Calculated properties

## rock-salt MgO, (001) slab, 17.0 Å film
PET-OMAD-S (machine-learned potential) results
surface energy: 0.96 J/m2
experiment: surface energy 1.2 J/m² ((001) face, extrapolated to 0 K)

## V2CN (P4/mmm, tetragonal), (110) slab, 10.3 Å film
r2SCAN meta-GGA results
remark: doubtful: it includes the strain energy of another functional's geometry
surface energy: 1.24 J/m2

## SbBN2 (R3m, rhombohedral), (11-20) slab, 8.6 Å film
DFT (PBEsol) results
remark: doubtful: the cells may differ in a second way, such as a distortion that only some of them made, so their differences needn't come from the stated change
surface energy: -2.76 J/m2

## Rh3Ni2 (C2/m, monoclinic), (100) slab, 7.5 Å film
MACE-MPA-0 (machine-learned potential) results
surface energy: 2.08 J/m2

## rock-salt HfN (Fm-3m, cubic), (001) slab, 11.2 Å film
DFT (PBEsol) results
surface energy: 1.74 J/m2

## ZnBi (Pbca), (001) surface, 8.5 Å film
DFT (PBE) results
surface energy: 0.15 J/m2

## GaAlAs2 (P3m1, trigonal), (11-20) slab, 8.0 Å film
DFT (PBE) results
remark: doubtful: it includes the strain energy of another functional's geometry
surface energy: 0.55 J/m2

## YAlO3 (R-3c, rhombohedral), (11-20) slab, 10.6 Å film
DFT (PBE) results
surface energy: 1.22 J/m2

## Si2CGe (R3m), (11-20) surface, 5.0 Å film
DFT (PBEsol) results
surface energy: 0.81 J/m2

## InAl2Sb3 (I-4m2, tetragonal), (100) slab, 8.9 Å film
r2SCAN meta-GGA results
surface energy: 0.56 J/m2

## galena (PbS), (110) slab, 8.5 Å film
CHGNet 0.3.0 (machine-learned potential) results
surface energy: 0.16 J/m2

## SrIn2P2 (P63/mmc, hexagonal), (11-20) slab, 8.3 Å film
DFT (PBE) results
surface energy: 0.69 J/m2

## In4GaAs2Sb3 (R3m), (11-20) surface, 6.7 Å film
DFT (PBE) results
remark: doubtful: it includes the strain energy of another functional's geometry
surface energy: 0.41 J/m2

## ScInN2 (C2/m, monoclinic), (010) slab, 8.0 Å film
DFT-LDA results
surface energy: 2.46 J/m2

## Sr2ZrTiO6 (I4/m, tetragonal), (100) slab, 5.6 Å film
DFT (PBE) results
remark: doubtful: it includes the strain energy of another functional's geometry
surface energy: 0.90 J/m2

## TiVO4 (Cmmm), (100) surface, 12.8 Å film
DFT-LDA results
surface energy: 0.67 J/m2

## InGaSeTe (C2, monoclinic), (100) slab, 8.4 Å film
MACE-MPA-0 (machine-learned potential) results
surface energy: 0.08 J/m2

## ZrN (P63/mmc, hexagonal), (10-10) slab, 5.5 Å film
PET-MAD-S 1.6 (machine-learned potential) results
surface energy: 2.21 J/m2

## LaSbOSe2 (P4/nmm, tetragonal), (100) slab, 8.1 Å film
DFT (PBE) results
surface energy: 0.35 J/m2

## SrFe2As2 (I4/mmm, tetragonal), (101) slab, 3.8 Å film
DFT (PBE) results
remark: doubtful
surface energy: 1.11 J/m2

## Pt3Cu (Pmmm, orthorhombic), (110) slab, 4.5 Å film
MACE-MPA-0 (machine-learned potential) results
surface energy: 1.48 J/m2

## Cu (Fm-3m, cubic), (111) slab, 10.3 Å film
PET-OMat-S (machine-learned potential) results
surface energy: 1.42 J/m2
experiment: Cu (Fm-3m): mean surface energy 1.725 J/m² (crystal-vapour)

## IrInBi (F-43m, cubic), (110) slab, 11.4 Å film
DFT-LDA results
surface energy: 0.97 J/m2

## BGaAlP3 (Imm2), (010) surface, 3.6 Å film
r2SCAN meta-GGA results
remark: doubtful: it includes the strain energy of another functional's geometry
surface energy: 0.71 J/m2

## InGa2P2As (Imm2), (100) surface, 8.1 Å film
DFT (PBE) results
surface energy: 0.56 J/m2

## Fe2NiSi (F-43m), (110) surface, 7.9 Å film
DFT (PBEsol) results
surface energy: 2.21 J/m2

## hcp Pt, (11-20) slab, 9.7 Å film
MEAM (force field) results
surface energy: 2.04 J/m2
experiment: Pt (Fm-3m): mean surface energy 2.28 J/m² (solid at melting point)

## beta-LiAl (Fd-3m, cubic), (110) slab, 4.5 Å film
PET-OMat-S (machine-learned potential) results
surface energy: 0.66 J/m2

## RbLaO2 (R-3m, rhombohedral), (11-20) slab, 7.5 Å film
PBE+D3 results
remark: doubtful: it includes the strain energy of another functional's geometry
surface energy: 0.93 J/m2

## 1T-PtTe2, (10-10) slab, 14.0 Å film
DFT (PBE) results
remark: doubtful: it includes the strain energy of another functional's geometry
surface energy: 0.47 J/m2

## Zr2GaBi (Amm2), (010) surface, 7.8 Å film
PET-OMat-S (machine-learned potential) results
surface energy: 1.27 J/m2

## Ni2Al5 (R-3m), (11-20) surface, 5.7 Å film
EAM (force field) results
surface energy: 1.37 J/m2